Calculations on the gas-phase oxidative addition Ru(tmm)(CO)2 + SiH2Cl2 → Ru(SiH2Cl)(tmm)Cl(CO)2 (tmm: trimethylenemethane) with PW6B95-D3(BJ)//ωB97X-D3(BJ) (remark: the same calculation in ωB97M-V missed its lab check on transition metals' reaction enthalpies) yield an enthalpy change of the reaction at 298 K of -25.1 kJ/mol. With ωB97M(2)//PBE0-D3(BJ), we obtain for the gas-phase reaction Lu(OEt)3 → Lu(OH)(OEt)2 + C2H4 (remark: not checked against measurements) a reaction enthalpy ΔHr at T = 298 K of 59.0 kJ/mol. Calculations on the gas-phase reaction GeH3(vinyl) → GeH2 + C2H4 with CCSD(T)//PBE0-D3(BJ) (remark: not checked against measurements) yield a reaction enthalpy ΔHr at T = 298 K of 137.2 kJ/mol. Calculations on the vapor-phase oxidative addition (OA) step Mo(CO)₅ + Si₂H₆ → Mo(SiH₃)₂(CO)₅ with PBE0-D3(BJ)//ωB97X-D3(BJ) (remark: the same calculation in ωB97M-V missed its lab check on transition metals' reaction enthalpies; the bond is only partly broken in the product) yield an enthalpy change of the reaction at 298 K of -66.1 kJ/mol. With ωB97M-V//ωB97X-D3(BJ), we obtain for Al(N(CH₃)₂)3 + SiH₄ → Al(N(CH₃)₂)2(SiH₃) + HN(CH₃)₂ (silylation, gas phase) (remark: not checked against measurements) an enthalpy change of the reaction at 298 K of 80.4 kJ/mol, a reaction Gibbs free energy (T = 100 °C, p = 1 bar) of 59.6 kJ/mol, a reaction Gibbs free energy (T = 200 °C, p = 1 bar) of 54.2 kJ/mol, a reaction Gibbs free energy (T = 300 °C, p = 1 bar) of 48.9 kJ/mol and a reaction Gibbs free energy (T = 400 °C, p = 1 bar) of 43.5 kJ/mol. Calculations on the gas-phase reaction between RuCl₄ and atomic H yielding RuCl₃ and HCl by abstraction with PBE0-D3(BJ)//ωB97X-D3(BJ) (remark: the same calculation in ωB97M-V missed its lab check on transition metals' reaction enthalpies; a ground state's spin is unsure) yield an enthalpy change of the reaction at 298 K of -184.6 kJ/mol. With r2SCAN-D4//PBE0-D3(BJ), we obtain for the gas-phase reaction Al(NEt2)3 + NH3 → Al(NH2)(NEt2)2 + HNEt2 (remark: not checked against measurements) a reaction enthalpy ΔHr at T = 298 K of -6.6 kJ/mol. With ωB97M-V//PBE0-D3(BJ), we obtain for the gas-phase reaction PF3 + NH3 → PF2(NH2) + HF (remark: not checked against measurements) a reaction enthalpy ΔHr at T = 298 K of 49.3 kJ/mol, a Gibbs free energy change of the reaction at 298 K and 1 bar of 47 kJ/mol, a Gibbs free energy change of the reaction at 500 K and 1 bar of 45 kJ/mol and a Gibbs free energy change of the reaction at 700 K and 1 bar of 42 kJ/mol. Calculations on the gas-phase reaction MoBr4 → MoBr3 + Br with rev-vdW-DF2//PBE0-D3(BJ) (remark: not checked against measurements) yield a reaction enthalpy ΔrH at T = 298 K of 308.9 kJ/mol. With r2SCAN-D4//PBE0-D3(BJ), we obtain for the gas-phase reaction cyclo[CH(CH(CH3)2)CH2CH2CH(CH3)CH2CH2] → cyclo[CH(CH3)CH2CH2CH(CHCH3)CH2CH2] + CH3 (remark: not checked against measurements) a reaction enthalpy ΔrH at T = 298 K of 317.7 kJ/mol. Calculations on the gas-phase reaction Sc(iBu)3 → ScH(iBu)2 + Me2C=CH2 with ωB97M-V//PBE0-D3(BJ) (remark: not checked against measurements) yield a reaction enthalpy ΔHr at T = 298 K of 103.0 kJ/mol, a Gibbs free energy change of the reaction at 298 K and 1 bar of 53 kJ/mol, a Gibbs free energy change of the reaction at 500 K and 1 bar of 15 kJ/mol and a Gibbs free energy change of the reaction at 700 K and 1 bar of -22 kJ/mol. With PBE0-D3(BJ), we obtain for the gas-phase reaction MnCp2 + H2O → MnCp(OH) + CpH (remark: not checked against measurements; a ground state's spin is unsure) a reaction enthalpy ΔHr at T = 298 K of 36.5 kJ/mol and a molar reaction entropy Δ_rS_m at 298 K and 1 bar of 29 J/(mol K). With PW6B95-D3(BJ)//ωB97X-D3(BJ), we obtain for the gas-phase ligand-exchange reaction InCl₃ + Al(CH₃)₃ → In(CH₃)Cl₂ + Al(CH₃)₂Cl (remark: not checked against measurements) an enthalpy change of the reaction at 298 K of -72.3 kJ/mol. With r2SCAN-D4//PBE0-D3(BJ), we obtain for the gas-phase reaction ZrCl3(O2CH) → ZrHCl3 + CO2 (remark: not checked against measurements) a reaction enthalpy ΔHr at T = 298 K of 177.8 kJ/mol. Calculations on the gas-phase ligand exchange WH2Cp2 + Al(CH3)2Cl → WHCp2Cl + AlH(CH3)2 with PBE0-D3(BJ)//ωB97X-D3(BJ) (remark: not checked against measurements) yield an enthalpy change of the reaction at 298 K of 107.6 kJ/mol. With PBE0-D3(BJ), we obtain for the gas-phase reaction AlMe2Cl + NH3 → AlMe2(NH2) + HCl (remark: not checked against measurements) a reaction enthalpy ΔHr at T = 298 K of 74.7 kJ/mol and a molar reaction entropy Δ_rS_m at 298 K and 1 bar of -12 J/(mol K).